DFT results

r2SCAN+rVV10 gives the tetragonal KCaP(0 0 1) surface (P4/nmm, tetragonal) a surface energy γ of 0.33 J/m^2.
DFT (r2SCAN) predicts that tetragonal CaYAlO4 (I4mm, tetragonal) (remark: without LO-TO splitting) has a highest-frequency Γ mode without LO–TO splitting of 810 cm^-1.
PBE spin-spin tensor predicts that the neutral VV center in 3C-SiC with two back Sn atoms under (−0.35, −0.35, +0.5)% strain has a spin-Hamiltonian parameter D of 1487 MHz.
DFT (r2SCAN) gives the (11-21) surface of Ta2N (P-31m) a surface energy γ of 2.47 J/m^2.
DFT (r2SCAN) gives hexagonal ZrNiGa (P-62m, hexagonal) an atomic volume of 15.5 A^3/atom.
Our DFT code (PBE) predicts that Ir3Zn/Ir(111) at +2% strain, 250 °C has a d-band centre (ε_d) of -2.00 eV, a minimum exchange energy with the second layer of -0.43 eV, an adsorption energy (ΔE_ads) for CO of -2.15 eV, a metal–CO stretching wavenumber at the top site of 514 cm^-1 and a C–O stretch frequency of on-top CO of 2028 cm^-1.
r2SCAN+rVV10 gives Eu2PBr (R-3m) a magnetic moment per atom of 3.50 Bohr magnetons per atom.
DFT (r2SCAN) predicts that rhombohedral EuScS2 (R-3m, rhombohedral) has a volumetric mass density of 5.19 g/cc, a decomposition energy ΔE_d (compound minus competing phases) of 29 meV/atom, an E_coh per atom of 5.29 eV atom⁻¹ and a total density of states (TDOS) at E_F of 0.47 per eV per atom.
r2SCAN+rVV10 gives cubic RaPb3 (Pm-3m, cubic) a magnetic moment per atom of 0.00 Bohr magnetons per atom.
DFT (r2SCAN) predicts that the (101) surface of HfV2Ga4 (I4/mmm) has a surface energy γ of 1.61 J/m^2.
VASP (PBEsol) predicts that CuGaSe2 with 10^16.5 arsenic dopant atoms per cubic centimetre, synthesized at 350 °C with the anion share set to 1 and the copper share to 0.5 has an E_A − E_V of 0.0408 eV and a decimal logarithm of the compensation charge density in cm⁻³ of 18.53.
hybrid DFT (HSE06) gives Li2CdCl4 (Imma) a calculated bandgap energy of 5.17 eV.
DFT (r2SCAN) gives tetragonal Ba3GeO5 (P4/ncc, tetragonal) a volumetric mass density of 5.97 g/cc, a decomposition energy ΔE_d (compound minus competing phases) of -12 meV/atom and an E_coh per atom of 5.43 eV atom⁻¹. In experiments on Ba3GeO5 (tetragonal), the density is 5.79 g/cm³.
DD-r2SCANH gives brannerite-type MgV2O6 (C2/m, monoclinic) an E_g^dir − E_g (DD-r2SCANH) of 0.01 eV.
DFT (r2SCAN) predicts that rhombohedral Li2OsO5 (R32, rhombohedral) has a magnetic moment per atom of 0.00 Bohr magnetons per atom.
DFT (r2SCAN) gives GaN: GaN with 1 Mg and 1 Zn added, and 2 Ga and 1 N removed, structure 791cac an E − E_initial of -1.00 eV.
VASP (PBEsol with hybrid band edges) predicts that GaSb, doped with 10^20.37 cm⁻³ Zn, grown at 700 °C with anion share 1 and 10^−1 bar of hydrogen, annealed at 400 °C (remark: in holes, at the solubility limit) has a log10 of the maximum achievable doping in cm⁻³ of 20.49.
Our DFT code (PBE) gives AlN/GaN gated with NbN (strain = −2%, barrier thickness = 11 ML, In in channel layer no. 3) (remark: planes in order from the GaN) a sheet electron density of 29.1 10¹²/cm², a ⟨Φ_B⟩ of 1.79 eV, a minimum nitride-plane buckling of 0.60 Å, a depth of the channel electron gas of 5.90 Å and an energy difference between subbands of 1.15 eV.
hybrid DFT (HSE06) gives orthorhombic KP4N7 (Pmn2_1, orthorhombic) a calculated bandgap energy of 5.66 eV.
r2SCAN+rVV10 gives tetragonal Na2Zr4Au3 (I4/mmm, tetragonal) a heat of formation of -0.36 eV atom⁻¹.
DFT (r2SCAN) gives orthorhombic SrSn (Cmcm, orthorhombic) a magnetic moment per atom of 0.00 Bohr magnetons per atom.
DD-RSH-CAM with spin-orbit coupling gives LiPbCl3 (R3c) an offset of the lowest direct gap above the band gap calculated with DD-RSH-CAM of 0.15 eV.
hybrid DFT (HSE06) gives triclinic Cu4AuSc5O10 (P-1, triclinic) a volumetric mass density of 5.35 g/cc and a decomposition energy ΔE_d (compound minus competing phases) of 36 meV/atom.
VASP (LAK) predicts that the ZnCdSe2-on-GaInAs2 stack (GaInAs2 strain +0%, cation-first sequence) (remark: positive if it keeps its carrier in the second material) has a valence band edge offset of 1.09 eV.